Within HSE06 hybrid DFT, the neutral F interstitial in monoclinic Ga₂N₄ScY [P2/m] (pure-element reservoirs, 32-atom supercell) (remark: doubtful: it includes the strain energy of another functional's geometry) is found to have a formation energy of -0.20 eV. Within r2SCAN+rVV10, neutral As on the Al site (next to 1 As and 3 Sb) in monoclinic ordered In₀.₅Al₀.₅As₀.₂₅Sb₀.₇₅ [Pm] (pure-element reservoirs, 32-atom supercell) is found to have a formation energy of 1.77 eV.